DFT results

Task: estimate the RPBE-D3//r2SCAN+rVV10 result for Sn(NEtMe)4 adsorbed on α-cristobalite SiO2(101) with 4.9 single silanols per nm² (adsorbed as the whole molecule, 0.61 per square nanometre) (remark: the same calculation in r2SCAN+rVV10 missed its lab check).
Answer: Ead (negative values indicate attraction to the surface) -1.41 eV

Task: estimate the rev-vdW-DF2//r2SCAN+rVV10 result for clean monoclinic HfO2(-111) substrate after COS adsorption (adsorbed as the whole molecule, 0.76 per square nanometre) (remark: not checked against measurements).
Answer: Ead (negative values indicate attraction to the surface) -1.11 eV

Task: estimate the r2SCAN+rVV10 result for GaEt3 adsorbed on Si(111), with one CH3 on each top Si atom (adsorbed as the whole molecule, 0.87 per square nanometre) (remark: not checked against measurements).
Answer: Ead (negative values indicate attraction to the surface) -0.59 eV

Task: estimate the RPBE-D3//r2SCAN+rVV10 result for adsorbed SiH2Cl2 on a fluorinated α-Al2O3 (0001) surface carrying 15.3 bridging F atoms per nm² (adsorbed as the whole molecule, 0.73 per square nanometre) (remark: not checked against measurements).
Answer: Ead (negative values indicate attraction to the surface) -0.28 eV